DFT results

PBE+U+D3(BJ)-ATM gives HfTiSnSiO8 [I-4m2] (remark: doubtful) a hole effective mass (harmonic mean over directions) of 1.506 m_e.
r2SCAN predicts that orthorhombic FeTeS [Pmn21, orthorhombic] has a hole effective mass (harmonic mean over directions) of 0.762 m_e, a Hill-averaged shear modulus G_H of 93.55 GPa, an isotropic Young's modulus in the Voigt–Reuss–Hill (VRH) scheme of 221.3 GPa, a Poisson's ratio (Hill) of 0.183 and a polycrystalline P-wave velocity of 5.908 km s⁻¹.
PBEsol predicts that Sc2InGaAl2N6 [C2] has a hole effective mass (harmonic mean over directions) of 0.546 m_e and a mixing energy relative to ScInAlN3 and ScGaAlN3 in the Imm2 structure of 8.212 meV per atom.
GLLB-SC gives orthorhombic ZnBe2F6 [C222, orthorhombic] (remark: doubtful) a hole effective mass (harmonic mean over directions) of 3.908 m_e.
PBEsol predicts that monoclinic Tl3AsSeS2 [Cm, monoclinic] has a hole effective mass (harmonic mean over directions) of 0.706 m_e.
rev-vdW-DF2 predicts that 2H-WTe2 [P63/mmc, hexagonal] (remark: doubtful) has a hole effective mass (harmonic mean over directions) of 0.477 m_e.
PBE+D3(BJ) predicts that monoclinic ordered Mg0.2Cd0.2Zn0.6O [Cm, monoclinic] has a hole effective mass (harmonic mean over directions) of 0.528 m_e and a mixing energy relative to Mg2Zn3O5 and Cd2Zn3O5 in the Cm structure of 1.875 meV per atom.
LDA predicts that monoclinic Hf4Te3SO20 [Pm, monoclinic] has a hole effective mass (harmonic mean over directions) of 1.829 m_e.
r2SCAN predicts that monoclinic ordered In0.4Ga0.4Al0.2P0.2As0.8 [Cm, monoclinic] has a hole effective mass (harmonic mean over directions) of 0.319 m_e and a mixing energy relative to Ga4AlPAs4 and In4AlPAs4 in the Imm2 structure of 10.45 meV per atom.
LDA predicts that rhombohedral ordered AlP0.5As0.5 [R3m, rhombohedral] has a hole effective mass (harmonic mean over directions) of 0.265 m_e.
optB88-vdW gives a 2D sheet of orthorhombic WCu2S2Se2 [Cmm2, orthorhombic] (1 ML) a hole effective mass (harmonic mean over directions) of 0.519 m_e.
PBE predicts that cubic ordered NaTa0.5Nb0.5O3 [Fm-3m, cubic] (remark: doubtful) has a hole effective mass (harmonic mean over directions) of 1.698 m_e.
PBEsol predicts that cubic ordered CsMg0.5Zn0.5F3 [Fm-3m, cubic] (remark: doubtful) has a hole effective mass (harmonic mean over directions) of 2.506 m_e.
mBJ predicts that triclinic ZnMgCdO3 [P1, triclinic] has a hole effective mass (harmonic mean over directions) of 1.673 m_e.
vdW-DF-cx gives Hf2ZrS6 [C2/m] a hole effective mass (harmonic mean over directions) of 0.624 m_e.
vdW-DF2 predicts that a 2D sheet of orthorhombic ZrGeTe4 [Cmc21, orthorhombic] (2-layer) has a hole effective mass (harmonic mean over directions) of 0.259 m_e.